First-principles data

A P atom occupying a Si lattice site in alpha-strontium metasilicate (C2/c) (4e site (0, 0.83, 0.25)) was studied in DD-RSH-CAM, where its E(1+/1−) - E<sub>VBM</sub> equals 6.94 eV and its E<sub>CBM</sub> - E(1+/1−) equals 1.99 eV.
A C atom occupying a N lattice site next to a N antisite on the O site in sinoite (disilicon dinitride oxide) was studied in HSE06 hybrid DFT, where its net spin moment at charge +2 equals 0 μB, its net spin moment at charge +1 equals 1 μB, its net spin moment at charge 0 equals 0 μB, its net spin moment at charge -1 equals 1 μB and its net spin moment at charge -2 equals 0 μB.